Simulation summary

At the r2SCAN+rVV10 level, the etch step *Zn + *SH + HCl(g) + H2O(g) → *Zn-Cl + H2O(g) + H2S(g) (HCl turning SH into H2S, with H2O as the proton's relay) on ZB ZnS(110) with H2S at one per top Zn site, one in three dissociated to SH and H (A = 1.22 nm² per surface cell) (remark: not checked against measurements; includes a rearrangement after desorption; the reference surface relaxed to a lower form) shows a desorption energy (E_des) of both product molecules of -0.01 eV.
According to rev-vdW-DF2//r2SCAN+rVV10, the etch step (*NH)SiF2(CH3) + HF(g) + NH3(g) → *NH2 + NH3(g) + SiF3(CH3)(g) (HF breaking the last Si-N back bond, with NH3 as the proton's relay) on SiO2(101) surface in the α-cristobalite phase with a silanol number of 4.9 OH/nm² (single silanols) (1.63 nm² slab model) (remark: not checked against measurements; a better way to the gas may need less) has a combined desorption energy of the two volatile products of 0.71 eV.
At the rev-vdW-DF2//r2SCAN+rVV10 level, the etch step *In + *OH + HF(g) + NH3(g) → *In-F + H2O(g) + NH3(g) (HF turning OH into H2O, with NH3 as the proton's relay) on hydroxylated bixbyite In2O3 (111) surface at a bridging-OH density of 3.4 nm⁻² (1.78 nm² slab model) (remark: not checked against measurements; a better way to the gas may need less; includes a rearrangement after desorption) shows a combined desorption energy of the two volatile products of 1.68 eV.
According to rev-vdW-DF2//r2SCAN+rVV10, the etch step *Sr + *OH + HF(g) + HF(g) → *Sr-F + HF(g) + H2O(g) (HF turning OH into H2O, with a second HF as the proton's relay, with its F going to Sr) on hydroxylated tetragonal SrTiO3 (001), SrO termination, with bridging OH (shared by two Sr) at 3.3 per nm² and lattice OH at 3.3 per nm² (A = 1.21 nm² per surface cell) (remark: not checked against measurements; a better way to the gas may need less; other bonds change too; the surface is metastable, as it has a lower form) has a desorption energy (E_des) of both product molecules of 2.66 eV.